CuAlTeSe in Cc by r2SCAN meta-GGA → formation energy -0.57 eV atom⁻¹
SrPrEuNbO6 in P-1, No. 2 by r2SCAN+rVV10 → D_calc 6.45 g/cm³, ΔE vs. competing phases 26 meV per atom